3C-SiC (F-43m) with Tl on 1.56% of the C sites (7.6×10²⁰ cm⁻³), periodic array of neutral dopants, at the undoped r2SCAN lattice, no spin-orbit coupling by TASK on r2SCAN geometries (remark: not checked against measurements) → calculated mean energy of the lowest majority-spin impurity band in the gap above the valence band edge 1.33 eV, calculated bottom of the lowest in-gap impurity band (majority spin) above the VBM 1.18 eV, calculated top of the lowest impurity band in the majority-spin channel in the band gap, measured from the valence band maximum 1.84 eV, lowest in-gap impurity-band filling (majority spin) 100 %, share on Tl of the lowest majority-spin impurity band in the gap 32 %, thallium-neighbour weight of the lowest majority-spin impurity band in the gap 25 %
ZnO (hexagonal, P63mc) with 6.25% Mn occupancy on the Zn site (2.6×10²¹ cm⁻³), periodic array of neutral dopants, at the undoped r2SCAN lattice, no spin-orbit coupling by LAK on r2SCAN geometries (remark: not checked against measurements; the valence band edge is ill-defined) → calculated mean energy of the lowest majority-spin impurity band in the gap above the valence band edge 0.13 eV, calculated bottom of the lowest in-gap impurity band (majority spin) above the VBM 0.05 eV, calculated top of the lowest impurity band in the majority-spin channel in the band gap, measured from the valence band maximum 0.19 eV, lowest in-gap impurity-band filling (majority spin) 100 %, share on Mn of the lowest majority-spin impurity band in the gap 69 %, manganese-neighbour weight of the lowest majority-spin impurity band in the gap 17 %